First-principles data

crystal	space group	case	functional	remark	result
monoclinic indium gallium zinc oxide (InGaZnO4)	P2/m	F_i–Hf_In pair, with an ordered cation distribution, In sublattice site surrounded by 6 O at 2.19 Å on average, net spin moment 1 μB when the charge is +1 and 0 μB when it is 0, in a metastable geometry when it is +1	DD-r2SCAN + one-dimensional multiphonon theory with HSE06 coupling	one vibration describes it poorly; other routes probably dominate; such values missed their lab check badly, and real capture can be far faster	direct multiphonon electron capture cross-section at 300 K, charge state +1 2.4e-18 cm²
pristine (010) facet of β-phase Ga2O3	-	etch step *OH + *OH → *O + H2O(g) (H2O forming from OH and a neighbouring OH; once the site has reacted with 2 HF), 1.37 nm² supercell	r2SCAN+rVV10	not checked against measurements; other bonds change too; the initial surface may have a lower form; the surface is metastable, as it has a lower form	reaction energy (to the separated products, at the best site found) 2.42 eV
otherwise hydrogen-covered germanium (001)-(2×1) surface	-	reaction SiHCl3(g) → SiCl3* + H* (dissociative adsorption; SiCl3 goes to the Sn atom and H to the Ge atom) at the two atoms of one dimer (bare Ge and bare Sn), surface cell area 2.56 nm²	transition-state theory on r2SCAN+rVV10	this method missed its lab check on barriers	log10 of the number of barrier crossings per second per free site from the gas at 1 Torr, 300 °C -2.0; log10 of the number of barrier crossings per second per free site from the gas at 1 Torr, 400 °C -1.5; log10 of the number of barrier crossings per second per free site from the gas at 1 Torr, 500 °C -1.1; base-10 logarithm of the rate constant (s⁻¹) at 300 °C, with the adsorbed state as the initial state 5.6; base-10 logarithm of the rate constant (s⁻¹) at 400 °C, with the adsorbed state as the initial state 6.5; base-10 logarithm of the rate constant (s⁻¹) at 500 °C, with the adsorbed state as the initial state 7.2
rutile tin(IV) oxide	-	Bi_Sn, net magnetization 0 μB (q = +1), 1 μB (q = 0)	HSE06 hybrid DFT	-	ε(0/+1) − E_v 2.37 eV; E_c − ε(0/+1) 0.49 eV
4H-carborundum	-	Mg_Si–C_Si pair, both on k sites of Si, spin moment 1 μB in charge state -1 and 0 μB in charge state -2	HSE06 hybrid DFT	-	ε(-2/-1) − E_v 1.52 eV; E_c − ε(-2/-1) 1.62 eV
SiH3(NiPr2) adsorbed on GaN(0001), with NH2 on three in four of the top Ga atoms and NH3 on the rest	-	coverage 0.95 per nm², intact	r2SCAN+rVV10	not checked against measurements; the slab has an unscreened polarization field	adsorbate binding energy E_b (more negative = stronger binding) -0.56 eV
W at the Ir(111)/TaN(0001) coincidence interface with Ta-terminated WC-type TaN	-	one impurity atom per 1.02 nm², near-coincidence match of 16:13 surface cells, in-plane rotation 13.9°, misfit accommodated by straining TaN 2.7% and 2.7%	DFT (PBEsol)	the same calculation in r2SCAN missed its lab check; an idealized interface, with no sites tried inside the TaN; the conductor would break within itself first	change in ideal work of separation per segregant atom, Rice-Wang thermodynamic model, segregant on the Ir fracture surface (negative if embrittling) -0.34 eV
argutite (germanium(IV) oxide)	-	Tc_Ge, charge +2, spin 1/2, about D2h symmetry	HSE06 hybrid DFT	-	total spin population on the Ge atoms 0.05 electrons; total spin population on the O atoms 0.10 electrons; total spin population on the Tc atoms 0.85 electrons
Mg solute at the fcc Rh Σ3 (112)[1-10] STGB	-	substitutional solute on the Rh site, 2.83 atoms nm⁻²	PBEsol + Landauer transport	the same calculation in r2SCAN missed its lab check on pure metals' clean boundaries; may not be converged	added area-specific resistance vs. the undoped boundary 0.103 fΩ m²; resistance–area product (RA) 0.488 fΩ m²; average electron reflection coefficient 52.9 %; G/A (Landauer) 1.083 ×10¹⁵ S/m²
layered hexagonal (held flat) GaN with Cr on 25% of the cation sites	-	stress-free, one quasi-random Ga36Cr12N48 cell	r2SCAN+rVV10	not checked against measurements; an electronic state is unsure	a-axis lattice constant 3.365 Å; lattice parameter c 4.448 Å
aqueous cleavage of the Si-O bond of SiH2(SiH3)-OH (a cluster model of silicon) by OH⁻	-	associative pathway, 3 additional explicit waters, etchant concentration 1 mol/L	LC-ωPBE-D3(BJ)/SMD//B3LYP-D4	this method missed its lab check; the change with temperature is unreliable	log₁₀(k_TST/s⁻¹) per bond (80 °C, [etchant] = 1 M) 4.2
polar Pca2₁ Hf0.5Zr0.5O2 with cation-site Al and anion-site H fractions of 6.25% and 3.12% respectively	-	cell relaxed to zero stress, single Hf15Zr15Al2O62H2 SQS, all units switched together via the tetragonal structure	HSE06 on r2SCAN+rVV10 geometries	-	calculated bandgap energy (at the transition state) 5.67 eV
tetragonal titanium trialuminide (TiAl3)	I4/mmm	Os diffusion via vacancies, initial configuration Os on Al site plus V(Al), ground-state pair has Os shifted to the Ti site	optB86b-vdW on r2SCAN geometries	not checked against measurements; activation energies built on it missed their lab check	in-plane migration barrier, (001) plane 1.48 eV; upper bound on the migration barrier for three-dimensional diffusion 1.86 eV; highest transition-state energy among the impurity hops, referenced to the ground-state impurity–vacancy complex 1.48 eV
a Ga dangling bond (backed by three N) with added H near the interface of Si3N4 on the polar faces of Al0.25Ga0.75N	-	0.6 Å into the Al0.25Ga0.75N from interface 1, the metal face, (0001), of Al0.25Ga0.75N against Si3N4	HISS	one site in one model; the defect moves or rebonds away from this site; a lower structure may be missing; not checked against measurements	energy gain on capture of a neutral H atom from vacuum (Fermi level at the Al0.25Ga0.75N conduction-band minimum, positive if exothermic) 1.89 eV
aminated m-HfO2(001) (bridging NH2: 3.8 nm⁻², bridging OH: 3.8 nm⁻²)	-	band of the Mo-O stretch of O bonded to Mo (one mode per cell) at the reacting site after the step N-H* + MoO2Cl2 → N-MoO2Cl* + HCl, 1.1 nm² supercell	rev-vdW-DF2	the product may have lower forms	average length of the stretching bonds 1.691 Å
In-Ga-Zn oxide (amorphous, 2:1:3 metal atomic ratio)	-	In atom (bonded to 4 O; to 5 O without the defect; 2.75 Å from the defect) at an O vacancy holding one H (charge +1; as H on metal; the missing O was bonded to 4 In; nearest metals In at 2.1 Å, In at 2.2 Å, In at 2.4 Å, In at 2.7 Å and Zn at 3.0 Å)	r2SCAN meta-GGA	such values missed their lab check, which had only other elements; a learned potential made the glass	¹¹⁵In quadrupole coupling C_Q (eQV_zz/h) -298 MHz; quadrupole asymmetry parameter η 0.82